DFT results

| Compound | Space group | System | Functional | Remark | E_form [eV atom⁻¹] |
|---|---|---|---|---|---|
| CrNbN2 | R-3m | - | LDA | doubtful: it includes the strain energy of another functional's geometry | -1.29 |
| tetragonal ordered HgS0.5Se0.5 | P-4m2, tetragonal | - | PBE | - | -0.33 |
| Cu2MgHfSe4 | P-3m1 | - | MACE-MPA-0 (machine-learned potential) | - | -0.62 |
| TaNiSi | F-43m | - | WC | - | -0.37 |
| CoNi2Cu | P2/m | - | optB88-vdW | doubtful: it includes the strain energy of another functional's geometry | 0.09 |
| Sr2TiMoO6 | I4/m | - | r2SCAN | doubtful | -3.05 |
| tetragonal As3 Ca2 In3 | P4mm, tetragonal | - | LDA | doubtful: it includes the strain energy of another functional's geometry | -0.51 |
| CuI | - | sheet | PBE | - | -0.26 |
| trigonal Hg3 Se2 Te1 | P3m1, trigonal | - | PET-MAD-S 1.6 (machine-learned potential) | - | -0.23 |
| Pd2Pt3Ni3 | Pmmm | - | PBEsol | - | -0.03 |
| orthorhombic Cd1 Fe1 Ni1 Zn1 | Pmm2, orthorhombic | - | MACE-MPA-0 (machine-learned potential) | - | 0.16 |
| B2 CoFe | Pm-3m | - | r²SCAN+rVV10 | - | -0.23 |